Calculated properties

ordered W0.75Mo0.25 (I4/mmm)
functional: r²SCAN
ħΩ_p: 7.5 eV
Fermi velocity vF (rms): 0.90 ×10⁶ m/s
N_↑(EF) + N_↓(EF): 0.42 per eV per atom
λep: 0.29
transport e-ph coupling strength (λtr): 0.28
energy below which phonons contribute 50% of the transport coupling constant λtr: 21 meV

ThSi2-type BaGe2 (I41/amd)
functional: r²SCAN
plasma energy ħω_p along a: 2.9 eV
plasma frequency ωp along c: 2.2 eV

Zr4Pd2N (Fd-3m)
functional: r²SCAN
ħΩ_p: 2.1 eV
Fermi velocity vF (rms): 0.21 ×10⁶ m/s
logarithmic average phonon frequency ω_log: 11 meV
Allen–Dynes root-mean-square phonon frequency ω2: 15 meV
EPC constant λ × second moment of the phonon energy ⟨ω²⟩: 130 meV²
phonon energy at which the cumulative electron-phonon coupling λ(ω) reaches half its total: 12 meV

Sc2Rh3In (P-3m1)
functional: r²SCAN
ħΩ_p: 2.2 eV
Fermi velocity vF (rms): 0.40 ×10⁶ m/s
logarithmic average phonon frequency ω_log: 17 meV
Allen–Dynes root-mean-square phonon frequency ω2: 21 meV
EPC constant λ × second moment of the phonon energy ⟨ω²⟩: 31 meV²
phonon energy at which the cumulative electron-phonon coupling λ(ω) reaches half its total: 18 meV

Ca5Cu2Ga (I4/mcm)
functional: r²SCAN
ħΩ_p: 2.4 eV
Fermi velocity vF (rms): 0.32 ×10⁶ m/s
N_↑(EF) + N_↓(EF): 0.60 per eV per atom
λep: 0.31
transport e-ph coupling strength (λtr): 0.31
energy below which phonons contribute 50% of the transport coupling constant λtr: 11 meV

OsB2 (P63/mmc)
functional: r²SCAN
ħΩ_p: 3.8 eV
Fermi velocity vF (rms): 0.40 ×10⁶ m/s
logarithmic average phonon frequency ω_log: 22 meV
Allen–Dynes root-mean-square phonon frequency ω2: 36 meV
EPC constant λ × second moment of the phonon energy ⟨ω²⟩: 860 meV²
phonon energy at which the cumulative electron-phonon coupling λ(ω) reaches half its total: 17 meV

NiPt (R-3m)
functional: PBEsol
ħω_p (majority spin): 5.0 eV
majority-spin density of states at the Fermi level: 0.20 per eV per atom
λ (majority spin): 0.12
transport EPC parameter in the majority spin channel: 0.12
Drude plasma energy ħω_p in the minority-spin channel: 5.1 eV
Fermi-level DOS of minority-spin electrons: 1.39 per eV per atom

TbCuSb2 (P4/nmm)
functional: r²SCAN
ħΩ_p: 5.1 eV
Fermi velocity vF (rms): 0.87 ×10⁶ m/s
N_↑(EF) + N_↓(EF): 0.31 per eV per atom
λep: 0.42
transport e-ph coupling strength (λtr): 0.48
energy below which phonons contribute 50% of the transport coupling constant λtr: 12 meV

NiAs-type RhTe
functional: PBEsol+SOC
ħΩ_p: 5.5 eV
Fermi velocity vF (rms): 0.62 ×10⁶ m/s
N_↑(EF) + N_↓(EF): 0.60 per eV per atom
λep: 0.65
transport e-ph coupling strength (λtr): 0.66
energy below which phonons contribute 50% of the transport coupling constant λtr: 11 meV

ZrNiP2 (P4/nmm)
functional: r²SCAN
ħΩ_p: 3.9 eV
Fermi velocity vF (rms): 0.60 ×10⁶ m/s
logarithmic average phonon frequency ω_log: 21 meV
Allen–Dynes root-mean-square phonon frequency ω2: 25 meV
EPC constant λ × second moment of the phonon energy ⟨ω²⟩: 210 meV²
phonon energy at which the cumulative electron-phonon coupling λ(ω) reaches half its total: 21 meV

BaPd4B (Pnma)
functional: r²SCAN
ħΩ_p: 2.8 eV
Fermi velocity vF (rms): 0.48 ×10⁶ m/s
logarithmic average phonon frequency ω_log: 14 meV
Allen–Dynes root-mean-square phonon frequency ω2: 26 meV
EPC constant λ × second moment of the phonon energy ⟨ω²⟩: 120 meV²
phonon energy at which the cumulative electron-phonon coupling λ(ω) reaches half its total: 12 meV

RhPtZn2 (Fm-3m)
functional: r²SCAN
ħΩ_p: 6.0 eV
Fermi velocity vF (rms): 0.80 ×10⁶ m/s
N_↑(EF) + N_↓(EF): 0.30 per eV per atom
λep: 0.10
transport e-ph coupling strength (λtr): 0.11
energy below which phonons contribute 50% of the transport coupling constant λtr: 14 meV

SrAuAl6 (P4/mmm)
functional: r²SCAN
ħΩ_p: 4.4 eV
Fermi velocity vF (rms): 0.80 ×10⁶ m/s
N_↑(EF) + N_↓(EF): 0.23 per eV per atom
λep: 0.29
transport e-ph coupling strength (λtr): 0.29
energy below which phonons contribute 50% of the transport coupling constant λtr: 27 meV

Ca2Cu6P5 (I4/mmm)
functional: r²SCAN
ħΩ_p: 3.1 eV
Fermi velocity vF (rms): 0.55 ×10⁶ m/s
logarithmic average phonon frequency ω_log: 10 meV
Allen–Dynes root-mean-square phonon frequency ω2: 17 meV
EPC constant λ × second moment of the phonon energy ⟨ω²⟩: 150 meV²
phonon energy at which the cumulative electron-phonon coupling λ(ω) reaches half its total: 7.9 meV

PdPt2Sn4 (R-3m)
functional: r²SCAN
plasma energy ħω_p along a: 6.9 eV
plasma frequency ωp along c: 4.4 eV

Li2Sm2Ge3 (Cmcm)
functional: r²SCAN
ħΩ_p: 2.1 eV
Fermi velocity vF (rms): 0.42 ×10⁶ m/s
logarithmic average phonon frequency ω_log: 15 meV
Allen–Dynes root-mean-square phonon frequency ω2: 19 meV
EPC constant λ × second moment of the phonon energy ⟨ω²⟩: 92 meV²
phonon energy at which the cumulative electron-phonon coupling λ(ω) reaches half its total: 15 meV